Within GGA-PBEsol, cubic Pd₇Co (space group No. 225) (remark: doubtful) is found to have a net magnetic moment of 0.6 μB/atom.
Within r²SCAN, CsSrTlI6 (space group P312) is found to have a volume of 54 Å³/atom.